At the ωB97M-V/SMD//B3LYP-D4 level, the Hf–O bond-breaking reaction of the HfO2 model cluster Hf(OH)3-OHf(OH)3 with AcOH in water (with 3 extra explicit water molecules and 1 M etchant, route where the new group first attaches to the metal) (remark: this method missed its lab check; includes the metal's uptake of water; the metal may hold too few waters; forms with a further bridge, which can be much lower, were left out) shows a ΔG‡(TS1) vs. separated reactants (Hf–O formation, 25 °C) of -84.2 kJ/mol.
According to binary-encounter-Bethe (BEB) theory on G0W0 levels//ωB97X-D3(BJ), gaseous AlCl2(AsH3) (name: (arsine)dichloroaluminium) (remark: not checked against measurements) has a ⟨σ_ion v⟩ for Maxwellian electrons at kT_e = 2 eV of 7.2e-16 m³/s, a ⟨σ_ion v⟩ for Maxwellian electrons at kT_e = 3 eV of 4.8e-15 m³/s, a ⟨σ_ion v⟩ for Maxwellian electrons at kT_e = 5 eV of 2.8e-14 m³/s and a ⟨σ_ion v⟩ for Maxwellian electrons at kT_e = 10 eV of 1.3e-13 m³/s.
At the DD-PBE0 on HSE06 geometries level, the (Sr_Hf–Li_i) defect complex in monoclinic HfO2 (P21/c) (charge 0, spin 1/2, about C1 symmetry, nucleus: Sr with 7 O at 2.27 to 2.52 Å, part of the defect, 4.43 Å from the atom with the most spin) (remark: this charge is never the stable one; the isotropic part lacks core polarization) shows an isotropic hyperfine interaction constant A_iso for ⁸⁷Sr of -9.16 MHz and a ⁸⁷Sr anisotropic hyperfine coupling b (A∥ = a + 2b) of -2.92 MHz.
According to r2SCAN+rVV10//rev-vdW-DF2, CH2CHCH2* → CH2CCH2* + H* on δ-Ni2Si(100) (b < a < c), Ni-terminated, 1.9 Cl nm⁻² precoverage (simulation cell of 1.05 nm² in the surface plane) (remark: the same calculation in rev-vdW-DF2 missed its lab check on clean surfaces' barriers; the layer rearranges into a higher form than its reference, and a lower one may exist) has a reverse Ea relative to isolated adsorbed products of 0.29 eV.
At the rev-vdW-DF2 level, the reaction Rh(CH2CHCHCH2)(Cp)* + O* → Rh(CH2CHCHCH2)* + cyclo[CH(O)CHCHCHCH]* on Rh(211) (remark: this method puts whole depositions too far uphill) shows a surface reaction energy ΔE, each adsorbate in its own cell of -0.29 eV.
At the DFT-HSE06 level, an O vacancy near the interface of SiO2 on Si(001) (model 3) (0.1 Å into the amorphous SiO2 from interface 1, total charge 0, reaction: Si-Si + NH3 → Si-NH2 + H-Si) (remark: one path at one site in one model; the bonds that change differ from those named; may include a change elsewhere in the stack; not checked against measurements) shows a formation energy of the initial state from the neutral site and gas-phase NH3 of 0.49 eV, a transition-state energy, ETS, with the bare neutral site and NH3 in the gas phase as the energy zero of 2.17 eV and a final-state energy relative to the isolated neutral site and gas-phase NH3 of 0.15 eV.
At the transition-state theory on HSE06-D3(BJ)//r2SCAN+rVV10 with a ωB97M-V cluster correction level, the reaction SiH2CH3* + H* → SiH2* + CH4(g) (elimination from an adsorbed fragment; the group's CH3 leaves with the other site's H) at two neighbouring rebonded atoms at a step's foot (Si-SiH2CH3 and Si-H) on otherwise H-covered Si(001)-(2×1) with SB steps (rebonded) (4.73 nm² slab cell) (remark: not checked against measurements) shows a log10 kIS→TS (k in s⁻¹, IS = start of the path) at 400 °C of -10.2, a log10 kIS→TS (k in s⁻¹, IS = start of the path) at 600 °C of -4.9, a log10 kIS→TS (k in s⁻¹, IS = start of the path) at 800 °C of -1.5 and a log10 kIS→TS (k in s⁻¹, IS = start of the path) at 1000 °C of 0.8.
According to HSE06-D3(BJ) on r2SCAN+rVV10 geometries, a bilayer of WSSe (Se-W-S from the bottom) on WSSe (S-W-Se from the bottom) sliding from AbA BcB to AbA CaC stacking (at -4% biaxial strain, sites lettered from the bottom, anions in capitals) (remark: not checked against measurements) has an electrostatic potential step change (top − bottom, in vacuum) of 40.6 mV and a 2D switchable OOP polarization (half the absolute change in dipole moment per area) of 0.180 pC/m.
At the DFT-r2SCAN level, the B interstitial at the Si-terminated NiSi2(111)–N-terminated TiN(111) coincidence interphase boundary (1 solute per 0.88 nm², 7:12 surface unit cell match, twist angle 10.9°, TiN strain -2.8% and -2.8%) (remark: not checked against measurements; an idealized interface, with no sites tried inside the TiN) shows a lowest segregation energy relative to an interstitial site in bulk NiSi2 (negative = favored) of -3.76 eV.
At the PBEsol on HSE06 geometries level, Cr_Ga in GaP (charge 0, spin 3/2, about C3v symmetry, nucleus: P with 3 Ga at 2.35 to 2.38 Å and 1 Cr at 2.36 Å, 2.36 Å from the atom with the most spin, mean of 3 alike) shows a Voronoi atomic spin population ρ of -0.051 electrons.
According to rev-vdW-DF2//r2SCAN+rVV10, the reaction O(surface) + Br2(g) → 2 Br(surface) + 1/2 O2(g) on initially clean TiO2-ended tetragonal SrTiO3(001) slab in which 0.8 O nm⁻² have each been replaced by 2 Br (lateral cell area of 1.21 nm²) (remark: not checked against measurements) has a mean energy of reaction for building up this coverage from zero of -0.44 eV.
According to transition-state theory on HSE06-D3(BJ)//r2SCAN+rVV10, the etch step (*O)3Si(OH) + HF(g) + NH3(g) → (*O)3SiF + H2O(g) + NH3(g) (HF replacing OH, with NH3 as the proton's relay) on α-cristobalite SiO2(101) with 4.9 single silanols per nm² (1.63 nm² cell) (remark: r2SCAN+rVV10 missed its lab check on barriers; a higher saddle may lie on the way; other bonds change too; the products lie above the transition state; the saddle covers only a later part of the step) has a log10(k/s⁻¹) from the adsorbed state at 25 °C of -6.0, a log10(k/s⁻¹) from the adsorbed state at 250 °C of 2.6 and a log10(k/s⁻¹) from the adsorbed state at 600 °C of 7.2.